First-principles data

rMS-RPBEl run on ordered GaP0.75Sb0.25 in I-42m, Si on the P site (Si_P) (site 2 of 2), 1 in 12 finished: calculated largest eigenvalue gap in the neighborhood of the Fermi level = 0.741 eV, calculated highest occupied to lowest unoccupied eigenvalue gap = 0.000 eV
DFT (PBEsol) run on (001) Ag4Cu surface in C2/c, 4.6 Å film finished: vacuum work function = 4.72 eV
DFT (PBEsol) run on ordered CdS0.2Te0.6Se0.2 in Cm (remark: doubtful: the cell and its end members may not have kept one structure) finished: mixing energy relative to Cd5STe4 and Cd5SSe4 in the C2/m structure = 4.450 meV atom⁻¹
HSE03 run on (100) BaSr8Ca4 surface in I4/m, 7.4 Å film finished: density of states N(E) averaged over approximately EF ± 0.2 eV = 1.171 states/eV per atom
DFT (PBEsol) run on Co5Pt2Ni in R3m finished: density of states N(E) averaged over approximately EF ± 0.4 eV = 1.168 states/eV per atom, spin polarization near the Fermi level = -59.78 %, max. atomic spin moment ms = 1.829 μB
HSE06 hybrid DFT run on ordered Hf0.5Zr0.5CoNiIn in P-4m2 finished: calculated band gap = 0.00 eV
r2SCAN+SOC run on potassium tetrachloroaurate(III) in P2_1/c, (001) face, 12.0 Å film (remark: doubtful: it includes the strain energy of another functional's geometry) finished: surface formation energy = 0.13 J m-2
DFT (PBEsol) run on Y2Sc4Ge3O2 in I4/mmm, neutral H interstitial, 33-atom cell, from the pure elements finished: defect formation energy = -0.56 eV
HSE06 hybrid DFT run on Pd8Zn2As in Immm, (001) surface, 19.7 Å film finished: vacuum work function = 4.87 eV
DFT-LDA run on Zr3MoRu2Si3 in Amm2 (remark: doubtful: it includes the strain energy of another functional's geometry) finished: ΔEf = -0.90 eV/atom
r2SCAN meta-GGA run on CoCu3Al5 in I-4m2 (remark: doubtful) finished: incompressibility = 105 GPa
SOGGA run on MgZr2Ti in P4/mmm, neutral Ti self-interstitial (Ti_i), 36-atom cell finished: density of states N(E) averaged over approximately EF ± 0.4 eV = 0.970 states/eV per atom
r2SCAN meta-GGA run on La2Co2Si in R-3m, neutral Si vacancy, 35-atom cell, from the pure elements finished: defect formation energy = 3.80 eV
HSE06 hybrid DFT run on Mg3Zn3S2Te4 in Cm, neutral Te-on-Zn antisite defect (Te_Zn) (site 2 of 3), 36-atom cell finished: average outward relaxation of the first-neighbor shell around the defect = 0.312 angstrom, largest host-atom relaxation distance = 0.448 angstrom
SevenNet-l3i5 (machine-learned potential) run on Pt2CuIn in I4/mmm, neutral In vacancy, 32-atom cell, from the pure elements finished: defect formation energy = 2.46 eV
r2SCAN+rVV10 run on HfMoSn3Se10 in Cm finished: a = 23.23 angstrom, b lattice parameter = 3.710 angstrom, length of lattice vector c = 8.990 angstrom, volumetric mass density = 6.285 g/cm³, mean nearest-neighbour distance = 2.643 angstrom, conventional unit-cell parameter β = 104.4 deg
MS-PBEl run on Pd2AsTe in P21/c, (010) surface, 16.1 Å film (remark: doubtful: it includes the strain energy of another functional's geometry) finished: surface formation energy = 0.67 J m-2
WC run on (100) Pd2NiAu3Sn6 surface in C2/m, 10.8 Å film finished: vacuum work function = 4.12 eV
DFT (PBEsol) run on CaAu2 in Imma, neutral Au vacancy, 24-atom cell finished: density of states N(E) averaged over approximately EF ± 0.4 eV = 0.339 states/eV per atom
DFT-LDA run on sphalerite zinc selenide, Ir on the Zn site (Ir_Zn), 1 in 16 (remark: doubtful: it includes the strain energy of another functional's geometry) finished: substitution energy = 4.32 eV
HSEsol run on IrGaO4 in I4_1md (remark: doubtful: the average over energy may be far from the value at the Fermi level itself, and can even change the other way) finished: density of states N(E) averaged over approximately EF ± 0.4 eV = 0.178 states/eV per atom
r2SCAN meta-GGA run on Ta4AlC3 MAX phase, Cu on the Al site (Cu_Al), 25% Cu finished: density of states N(E) averaged over approximately EF ± 0.4 eV = 0.317 states/eV per atom
r2SCAN+D3(BJ) run on copper germanate in C2/m (remark: not the ground state) finished: ΔEf = -1.33 eV/atom
PET-OMat-S (machine-learned potential) run on Tl2HgSnS4 in C2 finished: volume per atom = 28.9 A^3/atom
r2SCAN meta-GGA run on MnPdNi4 in F-43m, neutral Ni-on-Pd antisite defect (Ni_Pd), 24-atom cell finished: density of states N(E) averaged over approximately EF ± 0.4 eV = 1.078 states/eV per atom, spin polarization near the Fermi level = -66.09 %, M_tot per cell = 27.57 μB, max. atomic spin moment ms = 4.062 μB
PET-OMat-S (machine-learned potential) run on Ag12CuAu in Cmmm finished: ΔEf = 0.00 eV/atom
PBEsol+SOC run on (001) cerium gallate surface in Pnma, 5.4 Å film finished: surface formation energy = 1.11 J m-2
HSE06 hybrid DFT run on ordered Ga0.875Al0.125As in Cm, neutral As vacancy (V_As) (site 8 of 8), 48-atom cell (remark: doubtful) finished: M_tot per cell = 0.500 μB, max. atomic spin moment ms = 0.072 μB
DFT (PBEsol) run on VRu3, slab model of the (111) surface, about 9 Å thick, with Ir for the outermost Ru finished: calculated band gap = 0.00 eV
r2SCAN+D3(BJ) run on H4NI in P4/nmm, Te on the I site (Te_I), 1 in 8 finished: M_tot per cell = 1 μB, max. atomic spin moment ms = 0.425 μB
MACE-MPA-0 (machine-learned potential) run on Ba2Mg3AlGe4 in P-4m2 finished: ΔEf = -0.42 eV/atom
r2SCAN meta-GGA run on Fr4ZnP2 in R-3m, Si on the P site (Si_P), 1 in 8 finished: calculated largest eigenvalue gap in the neighborhood of the Fermi level = 0.310 eV, calculated highest occupied to lowest unoccupied eigenvalue gap = 0.000 eV